## α-cristobalite SiO2(101) with 4.9 single silanols per nm², reaction O-Ge(OMe)3* + Sb(SiMe3)3 → O-Ge(OMe)2(Sb(SiMe3)2)* + SiMe3(OMe) (ligand swap with a co-reactant; following O-H* + Ge(OMe)4 → O-Ge(OMe)3* + MeOH; the grafted Ge is bonded to one O of the surface), 1.63 nm² cell
r²SCAN+rVV10 results
Bader charge of the reacting Ge atom at the transition state: 2.00 e
Bader charge of the reacting O atom at the transition state: -1.28 e
Bader charge of the reacting Sb atom at the transition state: -0.50 e
Bader charge of the reacting Si atom at the transition state: 2.67 e